Simulation summary

When Au5La2Zn3 (Ibam) is calculated with r2SCAN meta-GGA, the D(EF) is 0.49 per eV per atom.
When CuInLu (P-62m) is calculated with r2SCAN meta-GGA, the mean Lu Bader volume is 15.8 Å^3, the mean Cu Bader volume is 19.8 Å^3 and the mean In Bader volume is 23.8 Å^3.